Calculated properties

1. Sr2FeVO6 [#123]: r2SCAN+U plasma energy 1.99 eV, Fermi velocity v_F (rms) 4.12 ×10⁵ m/s, ρ·λ 51.3 ×10⁻¹⁶ Ω m², smallest principal plasma frequency 0.10 eV, ħω_p (max) 2.44 eV, ρλ along the most favorable axis 34.2 ×10⁻¹⁶ Ω m²
2. FeRh4Zn3 [#47]: DFT (r2SCAN) plasma energy 4.64 eV, Fermi velocity v_F (rms) 5.24 ×10⁵ m/s, ρ·λ 13.3 ×10⁻¹⁶ Ω m², smallest principal plasma frequency 2.51 eV, ħω_p (max) 5.95 eV, ρλ along the most favorable axis 7.76 ×10⁻¹⁶ Ω m²
3. Sc5PtAl4 [#123]: DFT (r2SCAN) plasma energy 3.21 eV, Fermi velocity v_F (rms) 4.38 ×10⁵ m/s, ρ·λ 22.2 ×10⁻¹⁶ Ω m², smallest principal plasma frequency 2.41 eV, ħω_p (max) 3.54 eV, ρλ along the most favorable axis 18.4 ×10⁻¹⁶ Ω m²
4. Sr2Pd6ZnB [#166]: DFT (r2SCAN) plasma energy 3.54 eV, Fermi velocity v_F (rms) 5.57 ×10⁵ m/s, ρ·λ 23.1 ×10⁻¹⁶ Ω m², smallest principal plasma frequency 3.42 eV, ħω_p (max) 3.77 eV, ρλ along the most favorable axis 19.6 ×10⁻¹⁶ Ω m²